open-framework silicon (Si24), Co_Si center (site 1 of 3), 1 out of 60 by TM (remark: doubtful: it includes the strain energy of another functional's geometry) => ΔE_sub 2.21 eV
Sc2Sb2S3Se3 (R3m), Cl substituting for S (site 1 of 3), 1 in 12 by HSE06+D3(BJ) => ΔE_sub 0.33 eV
La2BiO2 (I4/mmm), N substituting for O, 1 in 10 by HSE06 hybrid DFT => ΔE_sub 4.29 eV
Rb₂Sb₂SSe₃ (P1), As_Se center (site 1 of 3), 1 out of 12 by PET-OMat-S (machine-learned potential) => ΔE_sub 1.68 eV
SnIn₉Au₅ (Cm), Pd_Au center (site 1 of 5), 1 out of 15 by DFT (PBEsol) => ΔE_sub -0.49 eV
wolframite nickel tungstate, P_Ni center, 1 out of 4 by r2SCAN meta-GGA (remark: not the ground state) => ΔE_sub 1.84 eV
Hf₃Ge₂ (P4/mbm), W_Ge center, 1 out of 12 by DFT (PBEsol) => ΔE_sub 3.28 eV
MgZnSn (Cmc21), Li substituting for Zn, 1 in 8 by HSE06 hybrid DFT => ΔE_sub -0.50 eV
Ta₂LaBa₃O₉ (P3̄m1), Sb_Ta center, 1 out of 6 by optB86b-vdW (remark: doubtful: it includes the strain energy of another functional's geometry) => ΔE_sub 2.96 eV
SnGaMg₅ (P4/mmm), Al_Ga center, 1 out of 8 by DFT-LDA (remark: doubtful: it includes the strain energy of another functional's geometry) => ΔE_sub 0.72 eV
AlIn₄P₃As₂ (Cm), Se_As center, 1 out of 6 by DFT (PBEsol) => ΔE_sub 0.19 eV
W₃Ta₅ (P4/mmm), Pb_Ta center (site 3 of 3), 1 out of 20 by DFT-LDA (remark: doubtful: it includes the strain energy of another functional's geometry) => ΔE_sub 2.46 eV
Ti₃MgC (Pm3̄m), Sn_Mg center, 1 out of 8 by PET-OMAD-S (machine-learned potential) => ΔE_sub -1.81 eV
Ag₃Pt (I4/mmm), Au_Ag center (site 1 of 2), 1 out of 24 by DFT-LDA (remark: doubtful: it includes the strain energy of another functional's geometry) => ΔE_sub -0.09 eV
Ca2SnO4 (Pbam), Au substituting for Sn, 1 in 4 by r2SCAN meta-GGA => ΔE_sub 5.87 eV
Al₂Ir₂Fe₂TiZr (P4̄m2), Ru_Fe center, 1 out of 8 by PET-OMat-S (machine-learned potential) => ΔE_sub -0.71 eV
Rh₂LaB₂N (I4/mmm), O_N center, 1 out of 5 by DFT (PBEsol) => ΔE_sub -1.59 eV
pentaniobium trisilicide (Fmmm), Pb_Nb center (4-fold site), 1 out of 20 by DFT (PBEsol) => ΔE_sub 4.78 eV
Ni₂HfSi₂ (I4/mmm), Li_Ni center, 1 out of 10 by MACE-MPA-0 (machine-learned potential) => ΔE_sub 1.03 eV
InNi₂CoSb (P6̄m2), Sn_In center, 1 out of 6 by DFT (PBEsol) => ΔE_sub -0.52 eV
Zn₄CdMgO₆ (Pm), Li_Mg center, 1 out of 4 by r2SCAN meta-GGA => ΔE_sub 3.24 eV
YScN2 (P-3m1), C substituting for N (next to 6 Y), 1 in 24 by r2SCAN meta-GGA => ΔE_sub 4.23 eV
In₄NPAs₂ (Pmm2), Sb_P center, 1 out of 4 by DFT (PBEsol) => ΔE_sub 0.40 eV
Ca3VN3 (Cmcm), Cd substituting for V, 1 in 4 by DFT (PBEsol) => ΔE_sub 3.96 eV
InCoRhTi (I4̄m2), Mn_Co center, 1 out of 8 by vdW-DF2 (remark: doubtful: it includes the strain energy of another functional's geometry) => ΔE_sub 0.42 eV
TiP₂O₆F₂ (P3̄), Ge_P center, 1 out of 6 by r²SCAN+rVV10 => ΔE_sub 5.09 eV
PdSi3P4 (I-42m), As substituting for Si (site 1 of 2), 1 in 12 by r2SCAN meta-GGA => ΔE_sub 1.92 eV
Mo₂NbSiC₄ (P3m1), As_C center (next to 3 Nb and 1 Si), 1 out of 16 by r2SCAN meta-GGA => ΔE_sub 1.10 eV
BaScB2O6 (R-3), C substituting for B, 1 in 8 by PET-MAD-S 1.6 (machine-learned potential) => ΔE_sub 0.36 eV
MgLa2InN (P4/mmm), Cd substituting for Mg, 1 in 6 by DFT (PBEsol) => ΔE_sub 0.59 eV
RuTi₂Sr₃O₉ (Cmmm), vanadium atom occupying a Ti lattice site, 1 out of 4 by DFT (PBEsol) (remark: doubtful) => ΔE_sub 1.76 eV
In3Sn4 (I4/mmm), Si substituting for In (next to 8 In and 4 Sn), 1 in 15 by DFT (PBEsol) (remark: doubtful) => ΔE_sub 0.83 eV